formula, symmetry, case, theory, remark, result, expt.
In2S3, R-3c, "(0001) surface, 8.7 Å thick film", LDA, -, mean NN distance 2.551 Å; slab thickness between the outermost nuclei 5.970 Å; minimum interatomic distance 2.489 Å, -
CuPt-type In0.5Ga0.5As, -, "(11-20) surface, 8.4 Å thick film", LDA, -, calculated lowest direct bandgap 1.018 eV, "bulk In0.5Ga0.5As (alloy, F-43m): band gap = 0.75 eV"
ZrGeO4, I-4m2, "(100) surface, 5.8 Å thick film", PBE, -, ionization potential 6.37 eV, -
Ge2N2O, Cmc2_1, -, r2SCAN, -, calculated band gap 3.39 eV, -
3R-NbS2, R3m, "isolated sheet, 4-layer-thick film", PBE+D3(BJ), -, WF 6.10 eV, -
4H-ZnS, -, "(10-10) surface, 6.7 Å thick film", HSE06@PBE, -, ionization potential 6.78 eV, ZnS (phase not stated): ionisation energy = 7.5 eV (photothreshold)
Pd2PtFe3, P4/mmm, -, PBEsol, doubtful: it includes the strain energy of another functional's geometry, formation enthalpy -0.09 eV per atom, -
Nb2O5, Pmmn, "(010) surface, 12.8 Å film", r2SCAN, -, mean NN distance 1.859 Å; slab thickness between the outermost nuclei 11.02 Å; minimum interatomic distance 1.779 Å, -
InCo2Zr2, P4/mbm, "(100) surface, 10.6 Å thick film", PBEsol, -, mean NN distance 2.582 Å; slab thickness between the outermost nuclei 9.177 Å; minimum interatomic distance 2.480 Å, -
HfZr2N3, P-3m1, -, PET-MAD-S 1.6 (machine-learned potential), -, c44 170.8 GPa; polycrystalline Poisson's ratio ν (Hill average) 0.243, -
ZrHfPb2O6, R3m, -, PBE, -, bulk elastic modulus 124 GPa, -
In2AlGa3N6, P31m, "(10-10) surface, 9.9 Å thick film", optB88-vdW, -, CBM depth below vacuum 4.26 eV, -
β-InSe, P6_3/mmc, "isolated sheet, 1 monolayer", PBEsol+D3(BJ), -, ionization potential 6.03 eV, -
PtSe2, -, "neutral Se-on-Pt antisite in a sheet, 36-atom cell", PBEsol, -, CBM depth below vacuum 4.49 eV, -
WN, P6_3/mmc, "point defect Bi_W (site 1 of 2), with 25% bismuth", WC, -, density of states within about 0.4 eV of the Fermi energy 0.354 states/eV per atom, -
Hf2CN, Pmmn, "(010) surface, 6.9 Å thick film", MACE-MPA-0 (machine-learned potential), -, surface energy σ 1.80 J m⁻², -
rutile WO2, P4_2/mnm, "(100) surface, 7.5 Å thick film", AM05, -, density of states within about 0.2 eV of the Fermi energy 0.352 states/eV per atom, -
Sr2BaSi6N2O12, P-3, -, MACE-MPA-0+D3(BJ) (machine-learned potential), -, formation enthalpy -2.90 eV per atom, -
PtNi2Ti2Si, P2_1/m, -, r2SCAN, -, atomic volume 13.8 Å3/atom, -
Na3HF2, C2/m, "(100) surface, 15.1 Å thick film", PBEsol, -, ionization potential 4.46 eV, -
SiC, Cm, "(010) surface, 4.2 Å film", PET-MAD-S 1.6 (machine-learned potential), -, surface energy σ 1.47 J m⁻², "SiC (hexagonal, P63mc): mean surface energy = 3 J/m²"
Ni2RuSi6, I4/mmm, -, PBE, -, c33 197.1 GPa; c44 73.10 GPa; polycrystalline Poisson's ratio ν (Hill average) 0.363; polycrystalline longitudinal elastic wave velocity vl 6.487 km s⁻¹; shear sound speed (polycrystalline) 3.006 km s⁻¹; elastic-constant Debye temperature TD 418.5 K, -
CuAgI2, P3m1, "(11-20) surface, 10.8 Å thick film", PBEsol, -, calculated band gap 1.39 eV, -
MnP-type IrSi, Pnma, -, PBE, -, density of states within about 0.4 eV of the Fermi energy 0.391 states/eV per atom, -
Zr3Se2S4, P-1, "isolated sheet, 2-layer-thick film", LDA, -, ionization potential 6.29 eV, -
Re2YSiC, Cmcm, -, TPSS, doubtful: it includes the strain energy of another functional's geometry, formation enthalpy -0.48 eV per atom, -
MnCdTe2, P-3m1, "(10-10) surface, 14.7 Å thick film", PBE, not the ground state, mean NN distance 2.907 Å; slab thickness between the outermost nuclei 13.58 Å; minimum interatomic distance 2.804 Å, -
HfTi, C2/m, -, WC, doubtful: it includes the strain energy of another functional's geometry, formation enthalpy 0.04 eV per atom, -
cubic inverse perovskite Ca3GeO, -, -, SevenNet-0 (machine-learned potential), -, arithmetic mean of the Voigt and Reuss shear moduli 32.97 GPa; E_Hill 83.23 GPa; c11 101.7 GPa; c12 36.58 GPa; c44 33.24 GPa; polycrystalline Poisson's ratio ν (Hill average) 0.262, -
InKTe2, I4/mcm, "point defect V_In^{×}, 32-atom supercell, elemental reference states", r2SCAN, -, defect formation enthalpy ΔHf 4.14 eV, -
PdRbCsCl6, F-43m, "point defect Cu_i^{×}, simulation box of 36 atoms", PBEsol, "doubtful: the moment doesn't fit the electron count, so bands are partly filled on this k-mesh", total magnetization of the cell 0.750 Bohr magnetons; max. atomic spin moment ms 0.365 Bohr magnetons, -
Hf2AgSb3, P-4m2, "point defect Y_Hf, 1/8 substitution", PBEsol, -, energy of substitution -0.79 eV, -